Simulation summary

At the G₀W₀@r2SCAN level, calcite-type AlBO3 shows a smallest direct quasiparticle gap from G0W0 on top of r2SCAN of 9.56 eV and a ΔE_g (direct minus fundamental, G0W0 from r²SCAN) of 0.13 eV.